Computed values

LAK + Landauer transport predicts that the Σ3 [1-10] (11-1)/(-1-15) asymmetric tilt boundary in fcc gold (remark: the same calculation in r2SCAN missed its lab check; a lower structure may exist) has an area-normalized resistance of 0.221 fΩ m², an average electron reflection coefficient, incident from the (11-1) grain of 14.7 %, an average electron reflection coefficient, incident from the (-1-15) grain of 17.3 % and a Landauer conductance per unit area of 0.7257 ×10¹⁵ S/m².
DD-RSH-CAM predicts that a substitutional P impurity at the O site (P(O)) in alpha-Ga2O3 (R-3c, no. 167) (remark: the host's gap may be too wide; this method missed its lab check) has a (+3/+1) level relative to the valence band maximum of 3.88 eV, a (+3/+1) level's depth below the conduction band minimum of 2.02 eV, a (+1/-1) level relative to the valence band maximum of 4.29 eV and a (+1/-1) level's depth below the conduction band minimum of 1.61 eV.
RPBE ΔSCF on r2SCAN+rVV10 geometries predicts that a Cl atom (bonded to Al, and to Si of the surface; one of 2 alike) of intact adsorbed AlCl3 on clean CoSi2(111) surface with Si–Co–Si trilayer termination (coverage 0.91 per nm²) (remark: its lab check passed, but had no case like this) has a Cl 2p3/2 core-level binding energy relative to EF (calibrated against one experimental peak) of 199.03 eV.
HSE06 on r2SCAN geometries gives an O atom (bonded to 2 Ga and 2 Zn; 3.07 Å from the defect) at an O vacancy (charge 0; the missing O was bonded to 2 In and 1 Ga; nearest metals In at 1.7 Å, In at 2.3 Å, Ga at 2.4 Å, Ga at 3.1 Å and Zn at 3.5 Å) in amorphous mixed oxide of indium, gallium and zinc in the atomic proportions 3:1:2 (remark: such values missed their lab check; a learned potential made the glass; it may ionize in a larger cell) a ¹⁷O QCC (C_Q) of -3.25 MHz.
transition-state theory on HSE06-D3(BJ)//r2SCAN+rVV10 gives the etch step *Ga + *OH + HF(g) + HF(g) → *Ga-F + HF(g) + H2O(g) (HF turning OH into H2O, with a second HF as the proton's relay) on GaAs(110), with one OH on each top Ga and one H on each top As (1.35 nm² cell) (remark: not checked against measurements; the products lie above the transition state; the surface is metastable, as it has a lower form) a log10 of the first-order rate constant in s⁻¹ for reaction of the adsorbed reactant at 25 °C of 8.8, a log10 of the first-order rate constant in s⁻¹ for reaction of the adsorbed reactant at 250 °C of 10.0 and a log10 of the first-order rate constant in s⁻¹ for reaction of the adsorbed reactant at 600 °C of 10.6.
PBEsol + transition-state theory with r2SCAN vibrations predicts that the Al vacancy on Li-terminated L12 Al3Li(100) (top atoms shifted to the lowest form found in the cut's own cell) (remark: the same calculation in r2SCAN missed its lab check on pure metals' adatoms; this form of the face wouldn't be stable in equilibrium) has a log10 D_defect (cm²/s) at 300 °C of -6.7.
HSE06 on r2SCAN+rVV10 geometries predicts that the 180° domain wall on (100) in polar orthorhombic (Pca21) ZrO2 (with the tetragonal pattern reversed and the polar layers in register, strained across the polar axis by +1.5% along a and 0% along b) (remark: not checked against measurements) has a calculated electronic band gap (of a single domain, on the supercell's k-mesh) of 5.49 eV, a calculated electronic band gap (with the walls, on the supercell's k-mesh) of 5.23 eV, a valence band maximum relative to that of a single domain of 0.18 eV and a conduction band edge relative to a single domain's of -0.09 eV.
harmonic transition-state theory on RPBE//rev-vdW-DF2 gives CH2NH* dissociation to CH2N* + H* over ε-TaN(10-11) with N termination a log10 of the forward rate coefficient in s⁻¹ at 200 °C of -1.1, a log10 of the forward rate coefficient in s⁻¹ at 300 °C of 1.4, a log10 of the forward rate coefficient in s⁻¹ at 400 °C of 3.2, a log10(k_rev/s⁻¹) at 300 °C, per site at unit coverages of -1.2 and a log10 of the reactive sticking coefficient at 300 °C of 0.0.